Simulation summary

MgAu5Al [P4/mmm] by r2SCAN => bulk modulus K 122 GPa